DFT results

| formula | symmetry | system | theory | theoretical E_gap [eV] |
|---|---|---|---|---|
| intermetallic NiCu₄Ag₂In₂ | C2/m | lattice fixed to that of AuCu₄Ag₂In₂ | SOGGA | 0.00 |